First-principles data

When VSnSe₄ (P-3m1, #164) (+1.5% [11-20] uniaxial strain, lateral dimensions fixed) is calculated with PBE+D3(BJ), the net moment is 0.18 μB per atom.